Computed values

DFT (r2SCAN) predicts that Fe3Ge (Pm-3m) (remark: without LO-TO splitting) has an ω_max(Γ) of 299 1/cm.

DFT-PBEsol predicts that La6MoO12 (R-3) has an incompressibility of 132 GPa.

DFT (r2SCAN) predicts that orthorhombic VIr5 (Cmmm) (remark: without LO-TO splitting) has an ω_max(Γ) of 248 1/cm.

hybrid DFT (HSE06) predicts that hexagonal CoSn (P63/mmc) (remark: without LO-TO splitting) has an ω_max(Γ) of 241 1/cm.

PET-MAD-S 1.6 (machine-learned potential) gives tetragonal CaRuRhAs2 (I-4m2) a softest optical mode frequency at q = 0 (negative if unstable) of 128.5 1/cm.

MACE-MPA-0 (machine-learned potential) predicts that hexagonal NbVP (P-62m) has a volume per atom of 14 A^3/atom.

DFT (LDA) predicts that tetragonal AgInCl4 (I-4) has a theoretical direct band gap of 2.119 eV.

DFT (r2SCAN) predicts that rhombohedral ZrSi5N8 (R-3m) (remark: without LO-TO splitting) has an ω_max(Γ) of 951 1/cm.

hybrid DFT (HSE06) predicts that CdAg2Zn (C2/m) has a volume per atom of 18 A^3/atom.

PET-MAD-S 1.6 (machine-learned potential) predicts that tetragonal MgZn2O3 (I4/mmm) (biaxial ε∥ = +0.75%, (001) plane) has a volume per atom of 10 A^3/atom.

hybrid DFT (HSE06) predicts that Cu3AsS4 (P-43m) (+2.4% biaxial strain in the (001) plane, other dimensions held) (remark: doubtful) has a theoretical energy gap of 0.4 eV. As measured, unstrained Cu3AsS4 (phase not stated) has a band gap of 1.24 eV (298 K).

PET-MAD-S 1.6 (machine-learned potential) predicts that rhombohedral Zr2ZnN (R-3m) has an elastic constant C44 of 87.25 GPa, a VRH Poisson's ratio of 0.217, a longitudinal sound speed in the polycrystalline material of 5.668 km/s, an aggregate shear-wave velocity VS of 3.406 km/s and an elastic Debye temperature θD of 444.3 K.